Simulation summary

We ran GGA-PBEsol on tetragonal Zr₄CAs₄ (I4/mmm) (biaxial ε∥ = +1.5%, (001) plane) and found that its strain normal to the (001) plane is -1.954 %.
When tetragonal SnGeO₂ (P4/nmm) (biaxial ε∥ = +1.5%, (001) plane) is calculated with rev-vdW-DF2, the strain normal to the (001) plane is -0.861 %.
When tetragonal CuSe (P4/nmm) (biaxial ε∥ = +2.4%, (001) plane) is calculated with PBE+D3(BJ), the strain normal to the (001) plane is -2.184 %.
We ran GGA-PBEsol on tetragonal HfGeSi₂O₈ (I-4m2) (biaxial ε∥ = -2%, (001) plane) and found that its strain normal to the (001) plane is 1.579 %.
We ran GGA-PBE on Ba3HfTi2O9 (P4mm) (-2.4% biaxial strain in the (001) plane) and found that its strain normal to the (001) plane is 4.915 %.
When tetragonal CaTiO₃ perovskite (biaxial ε∥ = +2%, (001) plane) is calculated with GGA-PBE, the strain normal to the (001) plane is -1.189 %.
We ran GGA-PBEsol on tetragonal perovskite SrZrO₃ (biaxial ε∥ = +1.2%, (001) plane) and found that its strain normal to the (001) plane is -0.600 %.
We ran GGA-PBE on tetragonal Sc₄InN₅ (I4/mmm) (biaxial ε∥ = -0.75%, (001) plane) and found that its strain normal to the (001) plane is 0.524 %.
When tetragonal SrBaRu₂O₆ (P4/mmm) (biaxial ε∥ = -0.5%, (001) plane) is calculated with GGA-PBEsol, the strain normal to the (001) plane is 0.319 %.
When tetragonal AgCuGa₂Se₄ (I-4) (biaxial ε∥ = +1%, (001) plane) is calculated with GGA-PBEsol, the strain normal to the (001) plane is -1.368 %.
We ran GGA-PBE on tetragonal BaPd₂PSb (P4mm) (biaxial ε∥ = +2%, (001) plane) and found that its strain normal to the (001) plane is -1.925 %.
When tetragonal HfSnSi₂O₈ (I-4m2) (biaxial ε∥ = -1.2%, (001) plane) is calculated with GGA-PBE, the strain normal to the (001) plane is 0.797 %.
When tetragonal Ge₂SiC (P-4m2) (biaxial ε∥ = +2%, (001) plane) is calculated with GGA-PBEsol, the strain normal to the (001) plane is -1.421 %.
When SrPd2As2 (I4/mmm) (+2% biaxial strain in the (001) plane) is calculated with r²SCAN, the strain normal to the (001) plane is -1.972 %.
We ran r²SCAN on tetragonal Li₂NbSe₂ (P-4m2) (biaxial ε∥ = +2.4%, (001) plane) and found that its strain normal to the (001) plane is -2.067 %.
When tetragonal Y₂Sc₂InN₅ (I4/mmm) (biaxial ε∥ = -0.5%, (001) plane) is calculated with GGA-PBE, the strain normal to the (001) plane is 0.314 %.
When tetragonal W₂TeO₉ (P4/mmm) (biaxial ε∥ = +2%, (001) plane) is calculated with r²SCAN, the strain normal to the (001) plane is -0.213 %.
When MnFeNi6 (P4/mmm) (-2% biaxial strain in the (001) plane) is calculated with GGA-PBEsol, the strain normal to the (001) plane is 2.163 %.
When tetragonal BaYAgCuO₅ (P4mm) (biaxial ε∥ = -0.5%, (001) plane) is calculated with GGA-PBE, the strain normal to the (001) plane is 0.651 %.
We ran GGA-PBEsol on tetragonal IrMn (P4/mmm) (biaxial ε∥ = -2.4%, (001) plane) and found that its strain normal to the (001) plane is 1.989 %.
We ran GGA-PBEsol on tetragonal Ba₂TaSnO₆ (P4/mmm) (biaxial ε∥ = +2.4%, (001) plane) and found that its strain normal to the (001) plane is -1.411 %.
When tetragonal CuBiOTe (P4/nmm) (biaxial ε∥ = +0.5%, (001) plane) is calculated with r²SCAN, the strain normal to the (001) plane is -0.537 %.
When tetragonal VWN₂Se₂ (P4/mmm) (biaxial ε∥ = +1.5%, (001) plane) is calculated with PBE+D3(BJ), the strain normal to the (001) plane is -0.694 %.
When tetragonal Pt₂NCl (P-4m2) (biaxial ε∥ = +1.6%, (001) plane) is calculated with GGA-PBEsol, the strain normal to the (001) plane is -1.671 %.
When tetragonal TiTaRu₂ (P4/mmm) (biaxial ε∥ = +1%, (001) plane) is calculated with r²SCAN, the strain normal to the (001) plane is -1.401 %.
When SnSi3 (P-4m2) (+1.5% biaxial strain in the (001) plane) is calculated with GGA-PBE, the strain normal to the (001) plane is -1.176 %.
We ran GGA-PBEsol on tetragonal Pb₂TiSnO₆ (P4mm) (biaxial ε∥ = -1%, (001) plane) and found that its strain normal to the (001) plane is 2.064 %.
When tetragonal V₅B₂Si (I4/mcm) (biaxial ε∥ = +2%, (001) plane) is calculated with r²SCAN, the strain normal to the (001) plane is -1.049 %.
We ran GGA-PBEsol on Fe2Pt3Ni3 (P4mm) (+0.75% biaxial strain in the (001) plane) and found that its strain normal to the (001) plane is -0.961 %.
We ran r²SCAN on tetragonal SrSbP (P4/nmm) (biaxial ε∥ = +1.6%, (001) plane) and found that its strain normal to the (001) plane is -0.287 %.
When Ba₂CuTlO₅ (Tl-1201) (biaxial ε∥ = +2%, (001) plane) is calculated with GGA-PBE, the strain normal to the (001) plane is -1.990 %.